Pb4SnS3Se2 (Cm), point defect Cl_Se (next to 6 Pb), sublattice concentration 1/6 by LDA => ΔE_sub -0.53 eV
D019 MoCo3 (P63/mmc), point defect Ni_Mo, sublattice concentration 1/6 by PBEsol => ΔE_sub 1.35 eV
BeHg3S4 (P1), Al substituting for Hg (site 3 of 3), 1 in 12 by rVV10 (remark: doubtful: it includes the strain energy of another functional's geometry) => ΔE_sub -2.50 eV
scandium aluminate perovskite, point defect Ti_Sc, sublattice concentration 1/8 by SevenNet-0+D3(BJ) (machine-learned potential) => ΔE_sub 2.12 eV
IrNi6Cu (P4/mmm), point defect Pt_Ni (next to 4 Ir and 8 Ni), sublattice concentration 1/24 by r2SCAN (remark: doubtful: it includes the strain energy of another functional's geometry) => ΔE_sub 0.10 eV
LaZnIn (P63mc), point defect Ag_Zn, sublattice concentration 1/8 by MS0 (remark: doubtful: it includes the strain energy of another functional's geometry) => ΔE_sub 0.21 eV
Nb2AlSb3 (P-4m2), point defect Bi_Sb (8-fold site), sublattice concentration 1/24 by PBEsol => ΔE_sub 1.09 eV
Ca5Y3S8 (R-3m), point defect Hf_Ca (site 1 of 3), sublattice concentration 1/10 by SOGGA11 (remark: doubtful: it includes the strain energy of another functional's geometry) => ΔE_sub 1.42 eV
TiZrTaSe6, point defect Sn_Ti in a sheet, sublattice concentration 1/4 by LDA (remark: doubtful: it includes the strain energy of another functional's geometry) => ΔE_sub 2.87 eV
rutile-type ruthenium dioxide, point defect Ag_Ru, sublattice concentration 1/8 by HSE06 => ΔE_sub 4.37 eV
rock-salt CdS (Fm-3m), Ti substituting for Cd, 1 in 27 by PBEsol (remark: doubtful) => ΔE_sub -1.70 eV
2H-molybdenum diselenide, point defect Hf_Mo, sublattice concentration 1/8 by r2SCAN+D3(BJ) => ΔE_sub -0.59 eV
MgCd3Se2Te2 (P3m1), point defect S_Se (site 1 of 4), sublattice concentration 1/12 by HSE06 => ΔE_sub 0.07 eV
V7Pt (Im-3m), point defect Fe_Pt, sublattice concentration 1/4 by LDA (remark: doubtful: it includes the strain energy of another functional's geometry) => ΔE_sub 0.61 eV
ordered Cd0.25Zn0.75Te (R3m), point defect Al_Cd, sublattice concentration 1/4 by r2SCAN (remark: doubtful) => ΔE_sub 1.17 eV
stannite Cu2HgSnTe4, point defect Co_Hg, sublattice concentration 1/4 by MACE-MPA-0 (machine-learned potential) => ΔE_sub 0.74 eV
CrB-type zirconium monosilicide, point defect Co_Si, sublattice concentration 1/12 by r2SCAN+rVV10 => ΔE_sub 1.43 eV
Sb2AsS2 (C2/m), point defect Si_As, sublattice concentration 1/6 by SOGGA (remark: doubtful: it includes the strain energy of another functional's geometry) => ΔE_sub 0.88 eV
Hf3Te2 (I4/mmm), point defect Rh_Hf (10-fold site), sublattice concentration 1/15 by BEEF-vdW => ΔE_sub 0.13 eV
HfMoPt4Si6 (Pm), point defect Ge_Si (next to 2 Hf, 2 Mo and 2 Pt), sublattice concentration 1/12 by OFR2 (remark: doubtful: it includes the strain energy of another functional's geometry) => ΔE_sub 0.39 eV
CN (Pnnm), point defect Ga_N, sublattice concentration 1/24 by LDA (remark: doubtful: it includes the strain energy of another functional's geometry) => ΔE_sub 6.46 eV
ScTl2BiS4 (P2/m), Pb substituting for Bi, 1 in 4 by rev-vdW-DF2 (remark: doubtful: it includes the strain energy of another functional's geometry) => ΔE_sub 0.34 eV
AgGa2Se4 (I-4), Cd substituting for Ga (site 2 of 2), 1 in 10 by HSE06 (remark: doubtful: it relaxed to a cell whose proportions differ from the given one's by over 8%) => ΔE_sub 1.25 eV
alpha-rhombohedral boron, point defect Se_B (7-fold site), sublattice concentration 1/48 by r2SCAN => ΔE_sub 5.24 eV